First-principles data

* ScPd5Au2 intermetallic (Pbam, orthorhombic): DFT (r2SCAN) number of electrons in occupied 3d states per Sc atom 1.7, centre of gravity of the occupied Sc 3d states with respect to the Fermi energy -2.97 eV, number of electrons in occupied 4d states per Pd atom 9.4, centre of gravity of the occupied Pd 4d states with respect to the Fermi energy -2.47 eV, number of electrons in occupied 5d states per Au atom 9.7, centre of gravity of the occupied Au 5d states with respect to the Fermi energy -4.48 eV
* MnRu2 (Cmcm): DFT (r2SCAN) number of electrons in occupied 3d states per Mn atom 5.6, centre of gravity of the occupied Mn 3d states with respect to the Fermi energy -2.73 eV, number of electrons in occupied 4d states per Ru atom 7.3, centre of gravity of the occupied Ru 4d states with respect to the Fermi energy -2.93 eV
* potassium copper telluride K3CuTe2 (R-3c, rhombohedral): r2SCAN+rVV10 number of electrons in occupied 5p states per Te atom 5.2, tellurium 5p band centre (filled states only, valence band top at zero) -1.10 eV
* HfCu2Zn10 intermetallic (Fmmm, orthorhombic): DFT (r2SCAN) number of electrons in occupied 5d states per Hf atom 3.9, centre of gravity of the occupied Hf 5d states with respect to the Fermi energy -2.02 eV, number of electrons in occupied 3d states per Cu atom 9.8, centre of gravity of the occupied Cu 3d states with respect to the Fermi energy -3.43 eV, number of electrons in occupied 3d states per Zn atom 10, centre of gravity of the occupied Zn 3d states with respect to the Fermi energy -7.73 eV